First-principles data

According to ωB97M-V//ωB97X-D3(BJ), the electron-impact fragmentation of InF3(C2H4) gas into the cation InF2(C2H4)⁺ and the atomic anion F⁻ (remark: not checked against measurements) has a thermochemical threshold energy at 0 K of 9.05 eV.
At the DFT-r2SCAN level, a Mo substitutional on Si in 4H-SiC (4H host, defect of charge +2 at the Si site having 4 C atoms between 1.89 and 1.90 Å away) (remark: such values missed their lab check; the frozen core may make Si's shifts 10 to 20% too large) shows an initial-state Si 2p binding-energy shift from the perfect crystal (mean over 11 atoms 3.1 Å from the defect's centre) of 0.95 eV.